Simulation summary

crystal; symmetry; method; remark; alloy formation enthalpy from the P-3m1 parent compounds BaCaAu2Bi2 and BaCaAg2Bi2 [meV atom⁻¹]
BaCaAgAuBi2; C2/m; HSE06; doubtful: it includes the strain energy of another functional's geometry; 5.346